Computed values

| compound | space group | theory | remark | calculated band gap Eg [eV] | lab value |
|---|---|---|---|---|---|
| barium gallium niobium oxide Ba3Ga2NbO9 | P-3m1, No. 164 | HSE06 | - | 0.00 | - |
| francium manganese bromide Fr2MnBr4 | P21/m, No. 11 | HSE06 | - | 4.66 | - |
| calcium nickel platinum germanide Ca2NiPt4Ge3 | P-4m2, No. 115 | HSE06 | - | 0.00 | - |
| sodium europium gadolinium hydride NaEuGdH6 | P3, No. 143 | HSE06 | - | 1.71 | - |
| EuAl2Se2S2 | Cccm, No. 66 | HSE06 | - | 3.09 | - |
| rubidium mercury chloride RbHgCl3 | C2/m, No. 12 | HSE06 | - | 4.05 | - |
| ordered TlBr0.4Cl0.6 | C2/m, No. 12 | HSE06 | - | 2.83 | - |
| gamma-brass Ag5Cd8 | - | r²SCAN | - | 0.00 | band gap = 0 eV (metallic, no gap) |
| actinium aluminum ruthenium oxide AcAlRuO6 | P-31c, No. 163 | HSE06 | - | 1.50 | - |
| hafnium nickel silicide Hf2NiSi2 | P4/mbm, No. 127 | HSE06 | - | 0.00 | - |
| ordered NaInTe1.5Se0.5 | C2, No. 5 | HSE06 | - | 2.14 | - |
| Mg7TiH16 | Fm-3m | HSE06 | - | 0.00 | - |
| mullite-type GdMn2O5 | - | HSE06 | - | 3.08 | - |
| Pr3Si2S8Cl | C2/c, No. 15 | r²SCAN | 4f levels left out | 3.18 | - |
| La2MnO2Se2 | Cmc21 | HSE06 | - | 2.69 | - |
| lithium phosphide Li4P3 | Pnma, No. 62 | r²SCAN | - | 0.00 | - |
| La-Co-Cu compound La3Co3Cu | Cmcm, No. 63 | r²SCAN | - | 0.00 | - |
| Co(HSeO3)2·2H2O | P21/c, No. 14 | HSE06 | - | 4.43 | - |
| CsRbSiTeSeS | C2/m, No. 12 | HSE06 | - | 2.93 | - |
| nickel copper antimonide Ni4CuSb | C2/m, No. 12 | r²SCAN | - | 0.00 | - |
| calcium yttrium scandium telluride Ca4Y3ScTe8 | R-3m, No. 166 | HSE06 | - | 0.00 | - |
| rubidium magnesium palladium fluoride RbMgPdF6 | Imma, No. 74 | HSE06 | - | 2.94 | - |
| Sc6CoAs2 | P-62m | r²SCAN | - | 0.00 | - |
| CaZr(PO4)2 | C2/m, No. 12 | HSE06 | - | 5.54 | - |
| potassium silver indium chloride KAg2InCl6 | R3, No. 146 | HSE06 | - | 3.22 | - |
| sodium gold sulfide Na3AuS2 | R-3c, No. 167 | GW (G₀W₀@r2SCAN) | - | 4.31 | - |
| cesium tin vanadium chloride Cs2SnVCl6 | Fm-3m, No. 225 | HSE06 | - | 3.47 | - |
| Mn2RuN | R3m | r²SCAN | - | 0.00 | - |
| rubidium lithium plutonium bromide Rb3Li2PuBr9 | P-3m1, No. 164 | HSE06 | - | 1.40 | - |
| Sr4BiO7 | P21 | HSE06 | - | 2.40 | - |
| CdAlSbTe | R3m, No. 160 | HSE06 | - | 1.78 | - |
| Y2RuPdC | P4/mmm | r²SCAN | - | 0.00 | - |